Simulation summary

Crystal, Symmetry, System, Theory, Remark, Result
alpha-quartz SiO2, P3221, "C on O's site next to F on O's site, net spin 1 μB at charge 0 and 0 μB at charge -1", DFT-r2SCAN, -, mass-weighted lattice relaxation ΔQ between the 0 and -1 charge states 1.59 amu^½ Å; maximum ionic displacement between the 0 and -1 charge states 0.11 angstrom
4H-SiC, -, "H_i-O_C associate, C site with quasi-cubic stacking, spin magnetic moments of 1 μB in the 0 charge state and 0 μB in the -1 charge state, with the 0 state in a metastable atomic configuration", DFT-r2SCAN, one charge would lose its carrier to a band, mass-weighted lattice relaxation ΔQ between the 0 and -1 charge states 5.32 amu^½ Å; maximum ionic displacement between the 0 and -1 charge states 0.91 angstrom
wurtzite AlN, -, "Pd_Al defect, total magnetic moment 1 μB for q = +2 and 2 μB for q = +1", DFT-r2SCAN, one charge would lose its carrier to a band, mass-weighted lattice relaxation ΔQ between the +2 and +1 charge states 0.99 amu^½ Å; maximum ionic displacement between the +2 and +1 charge states 0.11 angstrom
rutile GeO2, P42/mnm, "W on Ge's site, net spin 1 μB at charge +1 and 2 μB at charge 0", HISS, -, mass-weighted lattice relaxation ΔQ between the +1 and 0 charge states 0.88 amu^½ Å; maximum ionic displacement between the +1 and 0 charge states 0.05 angstrom
diamond-cubic Ge, Fd-3m, "As on Ge's site next to a vacancy of Ge, net spin 1 μB at charge -2 and 0 μB at charge -3", HISS, -, mass-weighted lattice relaxation ΔQ between the -2 and -3 charge states 2.67 amu^½ Å; maximum ionic displacement between the -2 and -3 charge states 0.13 angstrom
zinc-blende GaAs, F-43m, "Be on Ga's site next to a vacancy of Ga, net spin 3 μB at charge -1 and 2 μB at charge -2, in a metastable form at charge -1", DD-r2SCAN, the spin is unsure; the pair isn't bound at some charges, mass-weighted lattice relaxation ΔQ between the -1 and -2 charge states 2.97 amu^½ Å; maximum ionic displacement between the -1 and -2 charge states 0.19 angstrom
alpha-Al2O3, R-3c, "interstitial Ni, net spin 0 μB at charge 0 and 1 μB at charge -1", HISS, one charge is never the lowest (negative U), mass-weighted lattice relaxation ΔQ between the 0 and -1 charge states 4.12 amu^½ Å; maximum ionic displacement between the 0 and -1 charge states 0.55 angstrom
diamond cubic Si, Fd-3m, "Ga on Si's site next to Zn on Si's site, net spin 1 μB at charge 0 and 0 μB at charge -1", DFT-HSE06, -, mass-weighted lattice relaxation ΔQ between the 0 and -1 charge states 1.05 amu^½ Å; maximum ionic displacement between the 0 and -1 charge states 0.07 angstrom
vacant O site near the interface of the ZrO2/SiO2 stack on the (001) face of Si, -, "interface 3, second contact of SiO2 with ZrO2, 2.7 Å into a-SiO2, Si/Zr coordination 1/1", DFT-HSE06, one site in one model; includes a wider rearrangement of the stack; this method missed its lab check; includes rebonding, "1D configuration coordinate offset ΔQ, charge states +2/+1 14.7 amu^½ Å"
HfZrO4, Pc, "Si_Hf defect, total magnetic moment 1 μB for q = +1 and 0 μB for q = 0", HISS, it has rearranged away from the named sites, mass-weighted lattice relaxation ΔQ between the +1 and 0 charge states 3.60 amu^½ Å; maximum ionic displacement between the +1 and 0 charge states 0.35 angstrom
HfSiO4, I41/amd, "vanadium-on-hafnium substitution, total magnetic moment 1 μB for q = 0 and 2 μB for q = -1", DFT-r2SCAN, -, mass-weighted lattice relaxation ΔQ between the 0 and -1 charge states 2.46 amu^½ Å; maximum ionic displacement between the 0 and -1 charge states 0.33 angstrom
tetragonal SrTiO3, I4/mcm, "Re on Ti's site, net spin 0 μB at charge +3 and 1 μB at charge +2", DFT-HSE06, depends on the cell's size; may include a distortion of the host itself, mass-weighted lattice relaxation ΔQ between the +3 and +2 charge states 1.72 amu^½ Å; maximum ionic displacement between the +3 and +2 charge states 0.09 angstrom
baddeleyite (ZrO2), -, "C_O defect, O site type: 3 × Zr at mean 2.09 Å, spin polarization 1 μB at q = +5 and 0 μB at q = +4, metastable minimum used for q = +5", DD-r2SCAN, it has rearranged away from the named sites; one charge is never the lowest (negative U), mass-weighted lattice relaxation ΔQ between the +5 and +4 charge states 4.47 amu^½ Å; maximum ionic displacement between the +5 and +4 charge states 0.62 angstrom
ZrSiO4, I41/amd, "Va_Si defect, net magnetization 0 μB (q = -2), 1 μB (q = -3), metastable geometry for q = -3", DFT-HSE06, one charge is never the lowest (negative U), mass-weighted lattice relaxation ΔQ between the -2 and -3 charge states 2.35 amu^½ Å; maximum ionic displacement between the -2 and -3 charge states 0.15 angstrom
hexagonal La2O3, P-3m1, "Fe on La's site, net spin 6 μB at charge +3 and 7 μB at charge +2, in a metastable form at charge +3", DD-r2SCAN, the same atoms are lower as another defect; may be a broken-symmetry spin state, mass-weighted lattice relaxation ΔQ between the +3 and +2 charge states 3.37 amu^½ Å; maximum ionic displacement between the +3 and +2 charge states 0.13 angstrom
beta-Si3N4, -, "H_i-Ti_Si associate, net magnetization 0 μB (q = +1), 1 μB (q = 0), metastable geometry for q = 0", DFT-HSE06, -, mass-weighted lattice relaxation ΔQ between the +1 and 0 charge states 1.11 amu^½ Å; maximum ionic displacement between the +1 and 0 charge states 0.11 angstrom
wurtzite GaN, P63mc, "O_N-Li_Ga associate, total magnetic moment 2 μB for q = +1 and 1 μB for q = 0", DFT-HSE06, -, mass-weighted lattice relaxation ΔQ between the +1 and 0 charge states 1.82 amu^½ Å; maximum ionic displacement between the +1 and 0 charge states 0.22 angstrom
C, Fd-3m, "Pd_C defect, total magnetic moment 3 μB for q = -1 and 2 μB for q = -2", DFT-HSE06, -, mass-weighted lattice relaxation ΔQ between the -1 and -2 charge states 1.24 amu^½ Å; maximum ionic displacement between the -1 and -2 charge states 0.10 angstrom
O interstitial near the amorphous Al2O3/amorphous In3GaZn2O8 interface, -, "at a depth of 5.6 Å in amorphous Al2O3 from interface 1, bonded to 1 Al + 1 O for q = 0 and to 3 Al for q = -2", DFT-HSE06, one site in one model; a metastable level; the defect moves or rebonds away from this site; its depth differs with its charge; this method missed its lab check; includes rebonding, "1D configuration coordinate offset ΔQ, charge states -1/-2 21.2 amu^½ Å"
wurtzite BeO, -, "Va_Be defect, total magnetic moment 3 μB for q = +1 and 2 μB for q = 0", DFT-r2SCAN, -, mass-weighted lattice relaxation ΔQ between the +1 and 0 charge states 0.57 amu^½ Å; maximum ionic displacement between the +1 and 0 charge states 0.06 angstrom
F interstitial near the amorphous HfO2/amorphous InGa3Zn2O8 interface, -, "depth of 5.4 Å in amorphous InGa3Zn2O8 from interface 1, 1 Ga neighbor(s) in charge state +1, 2 Zn neighbor(s) in charge state -1", DFT-HSE06, one site in one model; includes a wider rearrangement of the stack; involves a charge at which the stack's own anions bond to each other; the defect moves or rebonds away from this site; this method missed its lab check; includes rebonding, "1D configuration coordinate offset ΔQ, charge states +1/-1 19.4 amu^½ Å"
β-Ga2O3, C2/m, "Au on Ga's site, on the Ga site with 6 O neighbours at a mean 2.00 Å, net spin 1 μB at charge -1 and 0 μB at charge -2", HISS, it has rearranged away from the named sites, mass-weighted lattice relaxation ΔQ between the -1 and -2 charge states 14.36 amu^½ Å; maximum ionic displacement between the -1 and -2 charge states 0.98 angstrom
m-HfO2, -, "Ti_Hf-F_O associate, on O bonded to 3 Hf at 2.08 Å on average, magnetization 1 μB per cell at charge 0 and 2 μB per cell at charge -1", DFT-HSE06, -, mass-weighted lattice relaxation ΔQ between the 0 and -1 charge states 1.47 amu^½ Å; maximum ionic displacement between the 0 and -1 charge states 0.12 angstrom
rutile TiO2, P42/mnm, "Mo_Ti defect, total magnetic moment 1 μB for q = +1 and 2 μB for q = 0", HISS, depends on the cell's size, mass-weighted lattice relaxation ΔQ between the +1 and 0 charge states 2.39 amu^½ Å; maximum ionic displacement between the +1 and 0 charge states 0.12 angstrom